Simulation summary

Within HSE06 ΔSCF on r²SCAN+rVV10 geometries, a surface Zr atom (bonded to 6 O, and to O of the adsorbate; 0.8 Å below the adsorbate-free surface's top heavy atom; one of 2 alike) beside reacted H2O2 (split into HO2 (on Zr) and H (on O)) on clean monoclinic ZrO2(-111) slab (adsorbed at a surface density of 0.75 × 10¹⁴ per cm²) (remark: its lab check passed, but had no case like this; its calibration, in a metal, may not carry over; other products may be lower; less sure for a transition metal in a compound) is found to have a Zr 3d5/2 binding energy (referenced to the vacuum level of the adsorbate-free surface, calibrated to one measured line) of 186.71 eV.